DFT (r2SCAN) gives Cs4CoO2I (Cmmm) a density of 3.59 g/cm³, an energy above competing phases of 0 meV/atom and a cohesive energy of 3.12 eV/atom.
DFT (r2SCAN) gives CoMnO4 (P-421m) a density of 5.58 g/cm³, a cohesive energy of 4.76 eV/atom and a states at Fermi level of 0.051 per eV per atom.
r2SCAN+rVV10 predicts that Li3PdGe (P63mc) has a density of 4.52 g/cm³, a cohesive energy of 3.12 eV/atom and a states at Fermi level of 0.19 per eV per atom.
DFT (r2SCAN) predicts that Rb8Fe2O7 (P21/c) has a density of 4.13 g/cm³, an energy above competing phases of -2 meV/atom and a cohesive energy of 3.57 eV/atom.
r2SCAN+rVV10 gives HfGeS3 (Pnma) a density of 5.02 g/cm³, an energy above competing phases of 5 meV/atom and a cohesive energy of 5.19 eV/atom.
DFT (r2SCAN) gives MnGe (P63/mmc) (no spin) a density of 8.02 g/cm³, a cohesive energy of 3.25 eV/atom and a states at Fermi level of 0.575 per eV per atom.
DFT (r2SCAN) predicts that UPt2GaGe (Cmme) has a density of 13.61 g/cm³, an energy above competing phases of 13 meV/atom, a cohesive energy of 5.50 eV/atom and a states at Fermi level of 0.69 per eV per atom.
DFT-PBE gives Ta3Ni (I-4) a density of 15.02 g/cm³, an energy above competing phases of 85 meV/atom, a cohesive energy of 7.39 eV/atom and a states at Fermi level of 0.91 per eV per atom.